Simulation summary

Si at the Σ9 (221)[1-10] symmetric tilt grain boundary in bcc W, one solute atom per 0.90 nm² by r²SCAN (remark: not checked against measurements) => surface binding energy of the solute relative to a substitutional site in bulk W, negative for binding, at the most stable site on either fracture surface -2.47 eV